r²SCAN gives Mg₃Pt in P6₃/mmc an ε_2^inter(3 eV) of 7.9 and an ε_2^inter(5 eV) of 3.4. HSE06 predicts that Li₂Fe₃PtO₈ in R3̄m has a largest absolute integrated magnetization in any Fe atomic sphere of 3.93 μB and a largest absolute integrated magnetization in any O atomic sphere of 0.16 μB. r²SCAN+rVV10 gives C₁₃H₁₆O₄ in P2₁ a conduction-band density-of-states effective mass of 7.9 m_0, an effective density of states at the conduction band edge at 300 K of 5.6e+20 cm⁻³, an energy separation to the next conduction band of 0.04 eV, an effective mass of holes of 12 m_0, a valence-band density-of-states effective mass of 16 m_0 and a valence-band effective DOS at 300 K of 1.6e+21 cm⁻³. r²SCAN predicts that Pt₁₂InSn₃ in P4/mmm has an unscreened Drude plasma energy of 2.26 eV, a smallest principal Drude plasma energy ħω_p of 2.05 eV, a lowest plasmon frequency of 19.83 eV, a solar absorptivity of the opaque material of 40 %, a luminous transmittance of a 10 nm thick film of 10 % and a bandwidth of hyperbolic dispersion of 0.00 eV. r²SCAN predicts that LaYIn in P63/mmc has a ρ × λ (worst axis) of 24.1 ×10⁻¹⁶ Ω m² and a degree of spin polarization of the current of 39 %. r²SCAN+rVV10 gives Cs3Tl2Br9 in P-3m1 a distance between the nearest thallium and bromine atoms of 2.65 Å and a distance between the nearest cesium and bromine atoms of 3.83 Å. r²SCAN predicts that the 151Eu Mössbauer resonance in Rb₃EuSi₂O₇ in P6₃/mmc has a δ(Eu) relative to EuF₃ of 1.7 mm/s. r²SCAN predicts that Y₂Ni₂Al₃ in C2/m has a modulus of elasticity in shear of 53.7 GPa, an elastic modulus of 136 GPa, a transverse contraction ratio of 0.27, a theoretical density of 4.97 g cm⁻³, a bulk modulus B of 96.8 GPa and a universal anisotropic index of 0.73. r²SCAN predicts that Hf in R-3m has an average Bader volume of Hf of 22.4 Å3. r²SCAN gives FeCuZn₄ in Cmmm an optical dielectric constant (real part, 633 nm) of -0.72 and an imaginary permittivity ε″ at 633 nm of 23. r²SCAN+U+rVV10 predicts that Cu₅CrCl₁₂ in C2/m has an average Bader volume of Cu of 11.0 Å3, an average Bader volume of Cr of 9.0 Å3 and an average Bader volume of Cl of 25.8 Å3. r²SCAN+rVV10 gives K2ThBr2Cl4 in I4/mmm a ΔE(VB1–VB2) of 0.00 eV.